a free-standing (001) film of 2 cation layers cut from polar orthorhombic (Pca21) HfO2, polar axis c, with 1 × (OH⁻ added on the positive face and H⁺ added on the negative face) per 26 Å² cell by r2SCAN+rVV10 (remark: not checked against measurements) -> surface stress σs parallel to the 5.01 Å side of the cell (+ tensile, − compressive) 1.11 N/m, surface stress f⊥ (perpendicular to the 5.01 Å cell edge, positive for tension) -0.65 N/m, shear surface stress abs(f12) (axis 1 along the 5.01 Å lattice vector) 2.71 N/m